CuAuLi8 in I41/a, -0.5% biaxial strain in the (001) plane by r2SCAN -> a-axis lattice constant 8.757 Å, unit-cell parameter c 8.297 Å, density 3.299 g cm⁻³, average nearest-neighbor distance 2.706 Å, minimum first-shell distance around Au 2.749 Å, longest Au–neighbour distance in the first coordination sphere 2.814 Å
TaMo2W3Al2 in C2, (001) biaxial strain, ε = -1% by r2SCAN -> a-axis lattice constant 6.986 Å, b 6.987 Å, unit-cell parameter c 5.044 Å, density 13.20 g cm⁻³, average nearest-neighbor distance 2.555 Å, minimum first-shell distance around Mo 2.468 Å
Al3GaBP5 in Cm by HSE06 -> a-axis lattice constant 19.48 Å, b 3.707 Å, unit-cell parameter c 5.308 Å, density 2.848 g cm⁻³, average nearest-neighbor distance 2.211 Å, lattice parameter β (conventional cell) 105.8 deg
Cs2AlGaC4O12 in P-1 by r2SCAN -> a-axis lattice constant 4.753 Å, b 7.375 Å, unit-cell parameter c 8.242 Å, density 3.729 g cm⁻³, average nearest-neighbor distance 1.524 Å, minimum first-shell distance around Cs 2.992 Å
Hf3SSeTe4 in P3m1, +1.6% biaxial strain in the (0001) plane by r2SCAN+D3(BJ) -> a-axis lattice constant 3.931 Å, unit-cell parameter c 19.50 Å, density 7.363 g cm⁻³, average nearest-neighbor distance 2.768 Å, minimum first-shell distance around Hf 2.571 Å, longest Hf–neighbour distance in the first coordination sphere 2.893 Å
MnNiZn2 in I4/mmm, external pressure of 3 GPa by r2SCAN -> a-axis lattice constant 3.743 Å, unit-cell parameter c 7.104 Å, density 8.154 g cm⁻³, average nearest-neighbor distance 2.580 Å, avg. NN distance at the Ni site (12 neighbors) 2.602 Å
double perovskite Ca2LaNbO6, uniaxial strain ∥ [001]: +0.5% by r2SCAN -> a-axis lattice constant 5.656 Å, b 5.989 Å, unit-cell parameter c 10.01 Å, density 4.839 g cm⁻³, average nearest-neighbor distance 2.099 Å, minimum first-shell distance around Nb 1.980 Å
Fe4Co4PtNi in Amm2 by PBEsol -> a-axis lattice constant 3.514 Å, b 3.580 Å, unit-cell parameter c 17.87 Å, density 10.53 g cm⁻³, average nearest-neighbor distance 2.477 Å, minimum first-shell distance around Fe 2.453 Å
V6CrGe in Pm-3 by r2SCAN -> a-axis lattice constant 4.707 Å, density 6.850 g cm⁻³, average nearest-neighbor distance 2.367 Å, minimum first-shell distance around Cr 2.615 Å, longest Cr–neighbour distance in the first coordination sphere 2.615 Å
Ga3AlN3Sb in Pm by r2SCAN -> a-axis lattice constant 5.190 Å, b 3.256 Å, unit-cell parameter c 7.457 Å, density 5.271 g cm⁻³, average nearest-neighbor distance 1.999 Å, lattice parameter β (conventional cell) 91.13 deg
C10H12P2O4 in P-1, at 0.5 GPa by r2SCAN+D3(BJ) -> a-axis lattice constant 5.423 Å, b 6.124 Å, density 1.528 g cm⁻³, average nearest-neighbor distance 1.214 Å, minimum first-shell distance around P 1.411 Å, longest P–neighbour distance in the first coordination sphere 1.414 Å
Sc4PdPt2Ga in R-3m, uniaxial strain ∥ [0001]: -0.75% by r2SCAN -> a-axis lattice constant 4.679 Å, unit-cell parameter c 22.71 Å, density 8.632 g cm⁻³, average nearest-neighbor distance 2.823 Å, minimum first-shell distance around Sc 2.789 Å, longest Sc–neighbour distance in the first coordination sphere 3.293 Å